[hybrid DFT (HSE06)] Fe4Co2SiGe [P-4m2] (remark: doubtful: it includes the strain energy of another functional's geometry): energy of mixing ΔE_mix (reference states: Fe2CoGe and Fe2CoSi, both in space group F-43m) = -17.79 meV/atom